DFT results

| Formula | Space group | Theory | Result |
|---|---|---|---|
| Th2CH2 | P-3m1 | r2SCAN+D4 | density 10.06 g cm⁻³; decomposition energy (negative if stable) -112 meV atom⁻¹; DOS(EF) 0.22 per eV per atom |
| Na3Ag2AuS3 | Pnma | r2SCANh | static dielectric constant κ 8.5 |
| CoReY | No. 74 | DFT-r2SCAN | volume per atom 17.3 Å3/atom |
| AlIn2Sb3 | No. 119 | HSEsol | high-frequency dielectric constant 12.06; frequency of the softest optical mode at the Brillouin-zone center 44 cm-1; highest zone-centre phonon wavenumber with the longitudinal-optical (LO) correction 323 cm-1 |